Calculated properties

According to scalar-relativistic PBE0, a neutral C atom interacting with a neutral Zn atom in vacuum (pair energy minus the sum of the isolated-atom energies, lowest state found) (remark: not checked against measurements) has an interaction potential at an internuclear distance of 0.125 Å of 8703.6 eV, an interaction potential at an internuclear distance of 0.15 Å of 6293.0 eV, an interaction potential at an internuclear distance of 0.2 Å of 3565.5 eV, an interaction potential at an internuclear distance of 0.25 Å of 2201.1 eV, an interaction potential at an internuclear distance of 0.3 Å of 1460.3 eV and an interaction potential at an internuclear distance of 0.35 Å of 1022.1 eV.
At the scalar-relativistic LDA level, a neutral F atom interacting with a neutral Nb atom in vacuum (pair energy minus the sum of the isolated-atom energies, lowest state found) (remark: not checked against measurements) shows an interaction potential at an internuclear distance of 0.2 Å of 7059.6 eV, an interaction potential at an internuclear distance of 0.25 Å of 4423.2 eV, an interaction potential at an internuclear distance of 0.3 Å of 2886.1 eV, an interaction potential at an internuclear distance of 0.35 Å of 1958.8 eV, an interaction potential at an internuclear distance of 0.4 Å of 1380.6 eV and an interaction potential at an internuclear distance of 0.45 Å of 1005.1 eV.
At the scalar-relativistic LDA level, an isolated pair of neutral Be and Rb atoms (lowest electronic state found, relative to the separate atoms) (remark: not checked against measurements) shows an interaction potential at an internuclear distance of 1.4 Å of 10.01 eV, an interaction potential at an internuclear distance of 1.5 Å of 7.425 eV, an interaction potential at an internuclear distance of 1.6 Å of 5.667 eV, an interaction potential at an internuclear distance of 1.8 Å of 3.471 eV, an interaction potential at an internuclear distance of 2 Å of 2.128 eV and an interaction potential at an internuclear distance of 2.2 Å of 1.239 eV.
At the scalar-relativistic ωB97M-V level, a neutral Cu atom interacting with a neutral Cs atom in vacuum (pair energy minus the sum of the isolated-atom energies, lowest state found) (remark: not checked against measurements) shows an interaction potential at an internuclear distance of 1.4 Å of 27.88 eV, an interaction potential at an internuclear distance of 1.5 Å of 18.16 eV, an interaction potential at an internuclear distance of 1.6 Å of 11.73 eV, an interaction potential at an internuclear distance of 1.8 Å of 4.647 eV, an interaction potential at an internuclear distance of 2 Å of 1.474 eV and an interaction potential at an internuclear distance of 2.2 Å of -0.046 eV.
According to scalar-relativistic LDA, a neutral V atom interacting with a neutral Cr atom in vacuum (pair energy minus the sum of the isolated-atom energies, lowest state found) (remark: not checked against measurements) has an interaction potential at an internuclear distance of 1.8 Å of -3.677 eV.
At the scalar-relativistic LDA level, a neutral Se atom interacting with a neutral Rh atom in vacuum (pair energy minus the sum of the isolated-atom energies, lowest state found) (remark: not checked against measurements) shows an interaction potential at an internuclear distance of 1.3 Å of 35.83 eV, an interaction potential at an internuclear distance of 1.4 Å of 19.94 eV, an interaction potential at an internuclear distance of 1.5 Å of 9.952 eV, an interaction potential at an internuclear distance of 1.6 Å of 3.688 eV, an interaction potential at an internuclear distance of 1.8 Å of -2.535 eV and an interaction potential at an internuclear distance of 2 Å of -4.709 eV.
At the scalar-relativistic Hartree-Fock level, a neutral V atom interacting with a neutral Pb atom in vacuum (pair energy minus the sum of the isolated-atom energies, lowest state found) (remark: not checked against measurements) shows an interaction potential at an internuclear distance of 0.7 Å of 783.7 eV, an interaction potential at an internuclear distance of 0.8 Å of 471.5 eV and an interaction potential at an internuclear distance of 0.9 Å of 298.6 eV.
According to scalar-relativistic Hartree-Fock, a neutral He atom interacting with a neutral S atom in vacuum (pair energy minus the sum of the isolated-atom energies, lowest state found) (remark: not checked against measurements) has an interaction potential at an internuclear distance of 0.05 Å of 6615.8 eV, an interaction potential at an internuclear distance of 0.07 Å of 4240.9 eV, an interaction potential at an internuclear distance of 0.1 Å of 2538.3 eV, an interaction potential at an internuclear distance of 0.125 Å of 1789.5 eV, an interaction potential at an internuclear distance of 0.15 Å of 1322.8 eV and an interaction potential at an internuclear distance of 0.2 Å of 802.3 eV.
According to scalar-relativistic CCSD(T), an isolated pair of neutral Al and Cd atoms (lowest electronic state found, relative to the separate atoms) (remark: not checked against measurements) has an interaction potential at an internuclear distance of 1.1 Å of 67.21 eV, an interaction potential at an internuclear distance of 1.2 Å of 43.90 eV, an interaction potential at an internuclear distance of 1.3 Å of 29.41 eV, an interaction potential at an internuclear distance of 1.4 Å of 20.18 eV, an interaction potential at an internuclear distance of 1.5 Å of 13.95 eV and an interaction potential at an internuclear distance of 1.6 Å of 9.688 eV.
At the scalar-relativistic CCSD(T) level, a neutral Pd atom interacting with a neutral Re atom in vacuum (pair energy minus the sum of the isolated-atom energies, lowest state found) (remark: not checked against measurements; lacks spin-orbit coupling, which matters here) shows an interaction potential at an internuclear distance of 2.2 Å of -1.228 eV.
According to scalar-relativistic Hartree-Fock, a neutral Ca atom interacting with a neutral Co atom in vacuum (pair energy minus the sum of the isolated-atom energies, lowest state found) (remark: not checked against measurements) has an interaction potential at an internuclear distance of 1.8 Å of 6.103 eV and an interaction potential at an internuclear distance of 2 Å of 4.337 eV.
At the scalar-relativistic Hartree-Fock level, a neutral As atom interacting with a neutral Ir atom in vacuum (pair energy minus the sum of the isolated-atom energies, lowest state found) (remark: not checked against measurements; lacks spin-orbit coupling, which matters here) shows an interaction potential at an internuclear distance of 1 Å of 202.0 eV, an interaction potential at an internuclear distance of 1.1 Å of 127.9 eV, an interaction potential at an internuclear distance of 1.2 Å of 80.54 eV, an interaction potential at an internuclear distance of 1.3 Å of 50.21 eV, an interaction potential at an internuclear distance of 1.4 Å of 31.00 eV and an interaction potential at an internuclear distance of 1.5 Å of 18.85 eV.